Computed values

compound & symmetry & method & onset of strong absorption (10 per μm) [eV] & reflectance at 589 nm [%] & refractive index at 589 nm & extinction coefficient at 589 nm & refractive index at 193 nm & extinction coefficient at 193 nm \\
\hline
CdSnCl6 & R-3 & DFT (r2SCAN) & 3.311 & 12.48 & 2.093 & 0.000 & 2.299 & 0.847 \\